The reaction BH3(g) → BH2* + H* (dissociative adsorption) at the two atoms of one dimer (bare Si and bare Si) on 2×1-reconstructed 3C-SiC(001) surface, otherwise fully H-terminated (1.52 nm² surface cell) was studied in r2SCAN+rVV10, where its r(B-Si), bond formed, in the product geometry equals 1.89 angstrom and its r(H-Si), bond formed, in the product geometry equals 1.48 angstrom.